{"formula": "clean silicon (001) 2×1 surface with SB steps of the rebonded type", "case": "reaction SiH4(g) → SiH3* + H* (dissociative adsorption) at two neighbouring rebonded atoms at a step's foot (bare Si and bare Si), lateral cell area of 4.73 nm²", "xc": "transition-state theory on HSE06-D3(BJ)//r2SCAN+rVV10", "remark": "r2SCAN+rVV10 missed its lab check on barriers; the steps were kept buckled, though a level form with spins is lower in some methods", "log10 of the gas-surface reaction rate in s⁻¹ per free site at a reactant gas pressure of 1 Torr and 800 °C": 4.6, "log10 of the gas-surface reaction rate in s⁻¹ per free site at a reactant gas pressure of 1 Torr and 1000 °C": 4.4, "log10 k_ads→TS (k in s⁻¹) at 400 °C": 10.6, "log10 k_ads→TS (k in s⁻¹) at 600 °C": 10.8, "log10 k_ads→TS (k in s⁻¹) at 800 °C": 11.0, "log10 k_ads→TS (k in s⁻¹) at 1000 °C": 11.1}